Computed values

tetragonal Mg2CoH5 by PBEsol+DMFT => long-time d-shell moment in the paramagnet (maximum over sites) 0.000 μB, largest instantaneous d-shell magnetic moment 1.115 μB
NaMgLaTeO6 [P21/m], Li substituting for Na, 1 in 4 by PBEsol => substitution energy E_sub 0.11 eV
orthorhombic CsMnO4 [Pnma] by HISS+SOC => computed minimum direct energy gap 4.261 eV
stannite CuZn2InS4 [I-42m], (100) surface, 8.1 Å film by HLE16 => IP 6.33 eV
CaMg2Tl4Al2 [C2/m] by r2SCAN => mass per unit volume 7.181 g/cm3, mean nearest-neighbor separation 2.927 Å, lattice parameter a 10.86 Å, b-axis length 5.213 Å, c lattice constant 8.831 Å, interaxial angle β in the conventional cell 117.4 deg
CrIr3 [Pmmn] by PET-OMat-S (machine-learned potential) => cell volume per atom 13.8 Å³ per atom
CsKTaBr4I2 [I-4m2] by LDA => cell volume per atom 32.4 Å³ per atom
PdCu3(100) slab [I4/mmm], 9.2 Å thick by HISS+SOC (remark: doubtful: the k-mesh, or the interpolation on it, may be too coarse) => work function 4.57 eV
α-NiMoO4, Mo-site W (W_{Mo}) (site 1 of 2), 12.5% W doping by r2SCAN+rVV10 => net spin magnetic moment per cell 16 μB, max. atomic spin moment ms 1.657 μB
Fe5Ni, (010) surface slab, ≈15-Å-thick layer, film plane {110} in the underlying cubic frame, outermost Fe exchanged for Mn by PBEsol (remark: doubtful) => work function 3.87 eV
Sc5Ru4In [P4/mmm] by PBEsol => formation enthalpy -0.55 eV atom⁻¹
Ti4RuFe3(110) slab [P4/mmm], 8.4 Å thick by r2SCAN => work function 4.61 eV
LaIr2In2(100) slab [I4/mmm], 6.4 Å thick by r2SCAN => near-Fermi-level density of states (DOS, window half-width ≈ 0.2 eV) 0.759 states/eV per atom
SrAuBi2, (100) surface slab, around 7 Å in thickness, indices relative to the ordered structure's axes, outermost Sr exchanged for Ba by LDA (remark: doubtful) => near-Fermi-level density of states (DOS, window half-width ≈ 0.2 eV) 0.600 states/eV per atom
Cd3Hg2Te5(100) slab [Imm2], 9.2 Å thick by PET-OMat-S (machine-learned potential) => surface energy per unit area 0.15 J/m2
MgTl2SnS4 [I-42m] by r2SCAN => lattice parameter a 7.910 Å, c lattice constant 6.567 Å
BaSiF6 [Fm-3m] by PBEsol => bulk modulus B 49 GPa
Ni2Zr2Ge3(010) slab [Cmcm], 8.5 Å thick by HSE06 => computed bandgap 0.00 eV
Ta5GaSi2 [Fmmm], Ga-site Sn (Sn_{Ga}), 1 out of 4 by r2SCAN => substitution energy E_sub 1.11 eV
PtPdTe3S, Pt-site Au (Au_{Pt}) in a sheet, 1 out of 4 by MACE-MPA-0 (machine-learned potential) (remark: doubtful: it includes the strain energy of another functional's geometry) => substitution energy E_sub 1.19 eV
CuGePSe [R3m], (11-20) surface, 13.4 Å film by HSE06 (remark: doubtful: it includes the strain energy of another functional's geometry) => surface energy per unit area 0.47 J/m2
InAl2PSb2(11-20) slab [P3m1], 10.7 Å thick by MS-B86bl => electron affinity 4.04 eV
LiF2H [P63/mmc], neutral native H interstitial (H_{i}), 32-atom cell, chemical potentials of the pure elements by r2SCAN+rVV10 (remark: doubtful: it includes the strain energy of another functional's geometry) => defect formation enthalpy ΔHf 3.02 eV
3R beta-CuCNS [R3m], Sn substituting for Cu, 1 in 8 by r2SCAN+rVV10 => computed max. energy gap near EF 1.363 eV, computed energy gap between occupied and unoccupied states 0.000 eV; vs experiment: CuCNS (β, R3m): optical gap 3.6 eV (p-type, absorption edge at 345 nm, diffuse reflectance)